Computed values

polar orthorhombic (Pca21) Hf0.5Zr0.5O2 with Sc on 12.5% of the cation sites and compensating vacancies on 3.12% of the O sites, (001) film at -2% biaxial strain, one quasi-random Hf14Zr14Sc4O62 cell, single domain, axis 1 the long one and 3 along the polarization as counted from fluorite | DFT (PBEsol) (remark: not checked against measurements; the polar phase is strongly distorted) | stiffness matrix element C11: 370 GPa | stiffness matrix element C22: 414 GPa | stiffness matrix element C33: 425 GPa | stiffness matrix element C23: 157 GPa | stiffness matrix element C13: 115 GPa | stiffness matrix element C12: 186 GPa
beryllium- and germanium-codoped wurtzite AlN, with 16.7% and 16.7% of cation sites occupied, respectively, zero stress, one Al₃₂Be₈Ge₈N₄₈ special quasirandom structure (SQS), single-domain | DFT-LDA (remark: not checked against measurements) | stiffness matrix element C11: 387 GPa | stiffness matrix element C12: 132 GPa | stiffness matrix element C13: 104 GPa | stiffness matrix element C33: 380 GPa | stiffness matrix element C44: 113 GPa